Q: What does LC-ωPBE-D3(BJ)/SMD//B3LYP-D4 give for the aqueous-phase reaction between HF and Ti(OH)3(OTiF3) forming TiF4 and Ti(OH)4 (1 M in pure H2O, no dissociation, no explicit solvent waters) (remark: checked against only a few measurements; the continuum hydrates HF too weakly)?
A: The Gibbs energy of reaction at 25 °C is -13.9 kJ/mol.

Q: What does LAK on r²SCAN geometries give for an O atom (bonded to 4 In at 2.21 to 2.34 Å) in non-crystalline In–Ga–Zn oxide with [In]:[Ga]:[Zn] = 1:1:2 (pristine structure from quench run 6) (remark: such values missed their lab check; a learned potential made the glass)?
A: The quadrupole coupling C_Q of ¹⁷O is 4.21 MHz.

Task: estimate the r²SCAN result for Sn on B's site in cubic BAs (F-43m) (charge +1) (remark: such values missed their lab check, which had only other elements).
Answer: initial-state B 1s binding-energy shift from the perfect crystal (mean over 11 atoms 3.5 Å from the defect's centre) 0.46 eV

Q: What does r²SCAN+rVV10//rev-vdW-DF2 give for *AlH(CH3)2Br → *AlH(CH3)2 + *Br on Al3Ti(110) (Al-terminated) (remark: the same calculation in rev-vdW-DF2 missed its lab check)?
A: The activation barrier from the adsorbed reactant is 0.20 eV.

Q: What does transition-state theory on RPBE with PBEsol's prefactor give for an isolated Ru adatom on Ru(0001) with 0.25 ML of Sb substituted into the surface layer (remark: not checked against measurements; functionals disagree on its spin; the added element's arrangement is assumed; the prefactor is assumed, and may be tenfold off)?
A: The rate per path of exchange with a surface atom (25 °C) is 24 s⁻¹, the rate per path of exchange with a surface atom (100 °C) is 4000 s⁻¹, the rate per path of exchange with a surface atom (250 °C) is 1.3e+06 s⁻¹ and the rate per path of exchange with a surface atom (400 °C) is 3.3e+07 s⁻¹.

Q: What does BEEF-vdW on rescaled rev-vdW-DF2 geometries give for N in place of one Mo atom in the top plane of the Mo(100) surface (N relaxes off the site) (remark: the same calculation in rev-vdW-DF2 missed its lab check on pure metals; metastable, as the impurity lies lower away from the site)?
A: The substitution energy (N taken from gaseous NH3 minus 3/2 H2, Mo returned to solid Mo) is -0.27 eV and the segregation energy (from the like site 4.6 Å deep, negative if this site is favored) is -2.92 eV.

Q: What does ωB97X-D3(BJ) give for gaseous AuMe(C2H4)⁻ (doublet, anion of: (ethylene)(methyl)gold)?
A: The Hirshfeld charge on the Au atom is 0.00 e, the Hirshfeld charge on the methyl ligand is -0.44 e, the Hirshfeld charge on the ethylene ligand is -0.56 e, the Hirshfeld spin population on the Au atom is 0.11, the Hirshfeld spin population on the methyl ligand is 0.04 and the Hirshfeld spin population on the ethylene ligand is 0.85.

Q: What does BEEF-vdW on rev-vdW-DF2 geometries give for an ordered monolayer of the phosphonic acid C6H7O3P (R-PO(OH)2 → RPO3H* + ½ H2, R = phenyl) on bare Cu(100) substrate (packing density 5.26 molecules/nm², 2 per supercell) (remark: not checked against measurements)?
A: The work function of the uncoated surface is 4.74 eV.

Task: estimate the scalar-relativistic r²SCAN result for an isolated neutral Cd–Cs atom pair (lowest-energy state found, with respect to the isolated atoms) (remark: not checked against measurements).
Answer: interaction energy (1.4 Å apart) 58.62 eV, interaction energy (1.5 Å apart) 40.93 eV, interaction energy (1.6 Å apart) 28.95 eV, interaction energy (1.8 Å apart) 14.99 eV, interaction energy (2 Å apart) 8.114 eV and interaction energy (2.2 Å apart) 4.562 eV

Q: What does r²SCAN ΔSCF on r²SCAN+rVV10 geometries give for an F atom (in C4F5; bonded to C; F-C 1.33 Å) of reacted octafluorocyclobutane (split into F (on Ti), C4F5 (on Ti) and 2 × F (on Si and Ti)) on pristine C54 TiSi2(001) (θ = 0.64 nm⁻²) (remark: its lab check passed, but had no case like this; the thin slab distorts; the surface is metastable, as it has a lower form; other products may be lower)?
A: The core-level F 1s binding energy (from the Fermi level, calibrated to one measured line) is 687.11 eV.

Q: What does PBEsol ΔSCF on r²SCAN+rVV10 geometries give for a surface Al atom (bonded to 3 O, and to O of the adsorbate; 0.3 Å above the adsorbate-free surface's top heavy atom) beside intact adsorbed Si(OEt)4 on clean (0001) face of Al2O3 in the alpha phase (θ = 0.73 nm⁻²) (remark: its lab check passed, but had no case like this; its calibration, in a metal, may not carry over)?
A: The core-level Al 2p3/2 binding energy (from the vacuum level of the adsorbate-free surface, calibrated to one measured line) is 78.46 eV.

Task: estimate the ωB97X-D3(BJ) result for the product complex of the gas-phase silylation Ir(CH2CHCH2)(CO)3 + SiH4 → Ir(SiH3)(CO)3 + CH3CHCH2 (singlet).
Answer: H-C distance (bond that the reaction forms) 1.10 Å and H-C Mayer bond order (bond that the reaction forms) 0.97

Q: What does scalar-relativistic r²SCAN give for an isolated neutral Nb–Hf atom pair (lowest state found, head-on (180° c.m. scattering), c.m. energies) (remark: not checked against measurements; lacks spin-orbit coupling, which matters here)?
A: The distance of closest approach (at 1 eV) is 1.764 Å, the distance of closest approach (at 3 eV) is 1.701 Å, the distance of closest approach (at 10 eV) is 1.570 Å, the distance of closest approach (at 30 eV) is 1.389 Å and the distance of closest approach (at 100 eV) is 1.152 Å.

Task: estimate the r²SCAN + SOC + Boltzmann transport with a constant relaxation time result for MgGa (I41/a) (r2SCAN structure) (remark: the same calculation in r2SCAN missed its lab check on Hall coefficients for a constant mean free path).
Answer: ordinary weak-field Hall coefficient at 295 K (negative if electron-like) (field along a) -0.088 ×10⁻¹⁰ m³/C, ordinary weak-field Hall coefficient at 295 K (negative if electron-like) (field along c) 1.83 ×10⁻¹⁰ m³/C and ordinary weak-field Hall coefficient at 295 K (negative if electron-like) (averaged over directions) 0.552 ×10⁻¹⁰ m³/C

Task: estimate the r²SCAN ΔSCF on r²SCAN+rVV10 geometries result for a C atom (in CH3; bonded to 3 H, and to In of the surface) of reacted AlMe3 (split into C2H6Al (on O and Zn) and CH3 (on In)) on pristine surface of amorphous InGaZnO4 (θ = 0.86 nm⁻²) (remark: its lab check passed, but had no case like this; one small patch, and a learned potential made the glass; other products may be lower).
Answer: core-level C 1s binding energy (from the vacuum level of the adsorbate-free surface, calibrated to one measured line) 289.48 eV

Q: What does transition-state theory on optB88-vdW//r²SCAN+rVV10 give for the reaction O-[C4H12NSi]* + Hf(NMe2)4 → O-Hf(NMe2)3* + [C4H12NSi]NMe2* (Hf(NMe2)4 = tetrakis(dimethylamido)hafnium) at a full inhibitor layer of bis(dimethylamino)dimethylsilane (bound by SiMe2(NMe2)2 + H* → SiC4H12N* + C2H7N; 2.0 per nm²), less one molecule per cell, on a-TiO2 slab with 4.1 surface OH per nm² (10 Pa gas pressure, 1.46 nm² cell) (remark: not checked against measurements; from a constrained structure, not a true saddle; one patch of a glass that a learned potential made; the true top may be higher; with estimated vibrations)?
A: The log10 of the rate constant of the reaction from the adsorbed state in s⁻¹ (250 °C) is -4.1.

Task: estimate the scalar-relativistic r²SCAN result for an isolated pair of neutral Ni and Se atoms (lowest electronic state found, head-on collision, by centre-of-mass energy) (remark: not checked against measurements).
Answer: distance of closest approach (at 1000 eV) 0.568 Å and distance of closest approach (at 3000 eV) 0.3959 Å

Task: estimate the r²SCAN on r²SCAN+rVV10 geometries result for the reaction Si-O + NH3 → Si-NH2 + H-O of one molecule with one Si-O bond in Al2SiO5 with an amorphous structure (at one 1.61 Å bond of the attacked SiO4 unit, selected for low transition-state energy, the leaving O bridging 1 Si and 1 Al at an angle of 122°) (remark: barely checked against measurements; a learned potential made the glass; other bonds change too; probably about 0.2 eV too low, to judge by coupled cluster on molecules; the search is unsure in glasses with a metal; includes the molecule's move from another atom, where it may react more easily; the attacked bond doesn't fully break).
Answer: activation barrier (from the molecule's lowest state beside the bond) 1.22 eV

Task: estimate the ωB97X-D3(BJ) result for gaseous SiH3(NsBu2) (name: (di-sec-butylamino)silane (DSBAS)).
Answer: zero-point energy 7.611 eV

Task: estimate the scalar-relativistic r²SCAN result for an isolated neutral P–V atom pair (lowest-energy state found, classical scattering from the repulsive branch, as a function of c.m. collision energy) (remark: not checked against measurements).
Answer: momentum-transfer cross section (at 100 eV) 3.09 Å², momentum-transfer cross section (at 300 eV) 1.86 Å², momentum-transfer cross section (at 1000 eV) 0.857 Å² and momentum-transfer cross section (at 3000 eV) 0.382 Å²

Q: What does B2GP-PLYP-D3(BJ)//ωB97X-D3(BJ) give for dissociative electron ionisation of an isolated CF2Cl2 molecule into CFCl2⁺, atomic fluorine and 2 outgoing electrons (remark: this method's mean absolute error is over its lab check's limit)?
A: The thermochemical threshold energy at 0 K is 12.95 eV.

Q: What does ωB97M-V//ωB97X-D3(BJ) give for the gas-phase electron-impact dissociative ionization e + RhO(OH)2 → RhO(OH)⁺ + OH + 2e (remark: not checked against measurements)?
A: The thermochemical threshold energy at 0 K is 12.26 eV.

Q: What does LAK ΔSCF on r²SCAN geometries give for an O atom (of a hydroxyl; neighbours Zn at 2.03 Å (which has 4 O), In at 2.21 Å (5 O), In at 2.38 Å (7 O); H at 0.969 Å; 0.97 Å from the defect) at an O vacancy holding two H (charge +2; as one H on metal and a hydroxyl; the missing O was bonded to 3 In and 1 Zn; nearest metals Zn at 1.8 Å, In at 2.1 Å, In at 2.4 Å, In at 2.4 Å and Ga at 3.8 Å) in non-crystalline In–Ga–Zn oxide with [In]:[Ga]:[Zn] = 2:1:1 (remark: a learned potential made the glass; without the cell's charged background, about 0.2 eV higher per unit of positive charge)?
A: The core-level O 1s binding-energy shift (relative to its element's mean in the defect-free film) is 1.99 eV.

Q: What does transition-state theory on rev-vdW-DF2//r²SCAN+rVV10 give for the reaction O-H* + MoO2Cl2 → O-MoOCl2(OH)* at a full inhibitor layer of butylphosphonic acid (bound by BuPO3H2 + OH* → PC4H10O3* + H2O; 4.7 per nm²), less one molecule per cell, on a-Ta2O5 slab with 4.7 surface OH per nm² (10 Pa gas pressure, 1.27 nm² cell) (remark: not checked against measurements; a surface atom is drawn up, over an unknown barrier; an unconfirmed saddle; one patch of a glass that a learned potential made; the reference layer relaxed to a lower form; the slab has a lower form; with estimated vibrations)?
A: The log10 of the rate constant of the reaction from the adsorbed state in s⁻¹ (400 °C) is -3.2.